AuCNb₂ in P6₃/mmc, N_{C}, 1 of 8 replaced by r²SCAN -> substitution energy E_sub -0.9 eV
Ni2AuSn4 in R-3m, Pd substituting for Au, 1 in 4 by r²SCAN -> substitution energy E_sub -0.6 eV
ZnIn3AsSe4 in P1, Hf substituting for In (site 2 of 3), 1 in 12 by r²SCAN+D3(BJ)-ATM (remark: doubtful: it includes the strain energy of another functional's geometry) -> substitution energy E_sub 0.0 eV
Hg₂SiTe₄ in I4̄, Ga_{Si}, 1 of 5 replaced by r²SCAN+D4 -> substitution energy E_sub -0.2 eV
Cd7Se2Te5 in R3m, Au substituting for Cd (site 4 of 7), 1 in 21 by GGA-PBEsol -> substitution energy E_sub 1.8 eV
La4Si2Sb in I-42d, Ga substituting for Si, 1 in 8 by r²SCAN -> substitution energy E_sub 0.4 eV
Al₅Ir₄Ta in P4/mmm, In_{Al} (site 2 of 3), 1 of 20 replaced by LDA (remark: doubtful: it includes the strain energy of another functional's geometry) -> substitution energy E_sub 1.6 eV
Al₃Ga₃PSb₅ in Pmm2, Te_{Sb} (site 4 of 5), 1 of 10 replaced by MACE-MPA-0 (machine-learned potential) -> substitution energy E_sub -0.2 eV
Au₂Cu₁₃ in P1̄, Hg_{Au}, 1 of 4 replaced by r²SCAN -> substitution energy E_sub 0.7 eV
Zr4FeNi in I422, Cu substituting for Ni, 1 in 4 by HSE -> substitution energy E_sub 0.9 eV
Mg₅PtY in Cmcm, Cu_{Mg} (10-fold site), 1 of 30 replaced by LDA (remark: doubtful: it includes the strain energy of another functional's geometry) -> substitution energy E_sub 0.5 eV
CaO₄Sc₂ in Cmcm, Y_{Ca}, 1 of 6 replaced by GGA-PBEsol -> substitution energy E_sub -0.5 eV
CdS₄Te₂Zn₅ in P3m1, P_{S} (site 4 of 4), 1 of 16 replaced by LDA (remark: doubtful: it includes the strain energy of another functional's geometry) -> substitution energy E_sub 2.0 eV
HfPdZn₄ in P6/mmm, Li_{Zn}, 1 of 24 replaced by r²SCAN+D3(BJ)+SOC (remark: doubtful: it includes the strain energy of another functional's geometry) -> substitution energy E_sub 0.2 eV
In6P2As3Sb in P-4m2, Se substituting for Sb, 1 in 4 by r²SCAN -> substitution energy E_sub -0.4 eV
LiNbO3-type GeO₃Zn, Ga_{Zn}, 1 of 8 replaced by r²SCAN+D3(BJ)-ATM -> substitution energy E_sub 0.8 eV
LiNbO3-type O₃TiZn in R3c, Mg_{Zn}, 1 of 8 replaced by r²SCAN -> substitution energy E_sub -2.9 eV
ZrSn3S6Se2 in P3m1, Sb substituting for Se (next to 3 Zr), 1 in 6 by SevenNet-l3i5+D3(BJ) (machine-learned potential) -> substitution energy E_sub 1.9 eV
Ge₂K₂O₆Zn in C222₁, Hg_{Zn}, 1 of 4 replaced by optB88-vdW (remark: doubtful: it includes the strain energy of another functional's geometry) -> substitution energy E_sub 3.0 eV
HfIn₂MgO₆ in R3, Ga_{In} (site 1 of 2), 1 of 8 replaced by GGA-PBEsol -> substitution energy E_sub -0.5 eV
beta-MgMoO₄, Na_{Mg} (site 1 of 2), 1 of 8 replaced by r²SCAN -> substitution energy E_sub 4.6 eV
CdHg₂Te₃ in Pm, Tl_{Hg} (site 3 of 4), 1 of 8 replaced by r²SCAN+D4 (remark: doubtful: this method may have relaxed the cell to another structure than the given one) -> substitution energy E_sub 0.4 eV
minium (O₄Pb₃), Nb_{Pb} (6-fold site), 1 of 12 replaced by GGA-PBEsol (remark: doubtful: the cell isn't fully relaxed) -> substitution energy E_sub -5.8 eV
Bi₂PdSn₆ in P31m, Cd_{Bi}, 1 of 6 replaced by GGA-PBEsol -> substitution energy E_sub 0.0 eV
Ta2NbIr in P42/mmc, Pt substituting for Ir, 1 in 8 by GGA-PBEsol -> substitution energy E_sub 0.1 eV
Nb₂S₅Se₃W₂ in Pm, P_{Se} (site 1 of 3), 1 of 6 replaced by PET-OMAD-S (machine-learned potential) (remark: doubtful: it includes the strain energy of another functional's geometry) -> substitution energy E_sub 1.5 eV
CuGa₂LaPt₄ in R3̄m, Si_{Ga}, 1 of 8 replaced by optB88-vdW (remark: doubtful: it includes the strain energy of another functional's geometry) -> substitution energy E_sub 0.1 eV
InSb-IV in Cmcm, P_{Sb} (6-fold site), 1 of 12 replaced by HSE -> substitution energy E_sub 0.3 eV
Si₂Ti in P3₂12, Pb_{Ti}, 1 of 9 replaced by BEEF-vdW (remark: doubtful: it includes the strain energy of another functional's geometry) -> substitution energy E_sub 5.2 eV
C₂Cr₄PZn in P6̄m2, Cd_{Zn}, 1 of 4 replaced by GGA-PBEsol (remark: doubtful: the cells may be in different spin or electronic states, so their differences needn't come from the stated change) -> substitution energy E_sub 0.4 eV
Be₂MgS₅Zn₂ in R3m, Al_{Zn} (site 2 of 2), 1 of 6 replaced by HSE (remark: doubtful: it includes the strain energy of another functional's geometry) -> substitution energy E_sub 1.5 eV
Cd5HgS3Se3 in Cm, Zn substituting for Cd (site 1 of 5), 1 in 15 by GGA-PBEsol -> substitution energy E_sub -0.3 eV